Calculated properties

formula & space group & theory & bulk modulus [GPa] \\
\hline
LiSn2Te3 & P-3m1, trigonal & r²SCAN+rVV10 & 39 \\
CuAlTe2 & I-42d & DFT (PBEsol) & 58 \\
Ta3Be2Si & Pnma, orthorhombic & r2SCAN meta-GGA & 209 \\
Sr2GaAl & Amm2, orthorhombic & r²SCAN+rVV10 & 32 \\
Mg3TeSe2 & Imm2, orthorhombic & r²SCAN+rVV10 & 46 \\
LuIr2B2 & I4/mmm, tetragonal & DFT (PBEsol) & 186 \\
Ru3OsGeSi3 & P2_1, monoclinic & r2SCAN meta-GGA & 215 \\
FeCo5Ge3 & P6_3/mcm, hexagonal & r2SCAN meta-GGA & 188 \\
Tl(IO3)(SeO4) & P-1, triclinic & r²SCAN+rVV10 & 20 \\
Cs2Ge2Si2O9 & P-3, trigonal & r2SCAN meta-GGA & 37 \\
SnPBr & I4_1/a, tetragonal & r²SCAN+rVV10 & 18 \\
Y12O12(CN2)4TeSe & P2_1/m, monoclinic & r2SCAN meta-GGA & 123 \\
BaLuHO2 & P2_12_12_1, orthorhombic & r2SCAN meta-GGA & 84 \\
Ba10(O2)(PO4)6 & P-1, triclinic & r2SCAN meta-GGA & 66 \\
Pd6GaSb & P4/mmm, tetragonal & r2SCAN meta-GGA & 171 \\
BaZn2As2 & P-3m1 & r2SCAN meta-GGA & 58 \\
Bi2Mg6O9 & P-3, trigonal & r2SCAN meta-GGA & 31 \\
GeSeS & P21/c & r²SCAN+rVV10 & 18 \\
KMg2BiTe & Pnma, orthorhombic & r²SCAN+rVV10 & 26 \\
Ni2Zn3Si & Fd-3m, cubic & r2SCAN meta-GGA & 152 \\
beta-Ba2TiO4 & - & r²SCAN+U & 70 \\
LuNiO3 & P2_1/c, monoclinic & r²SCAN+U & 201 \\
Sr3Ca3RhPd2 & P-6, hexagonal & r2SCAN meta-GGA & 37 \\
Sc2Ti11Mo8Pt3B24 & Pmmm & DFT (PBEsol) & 255 \\